Within r2SCAN+rVV10, RbAgZrBr6 (P-31c) is found to have a centroid of the occupied Br 4p PDOS (E_VBM = 0) of -2.19 eV.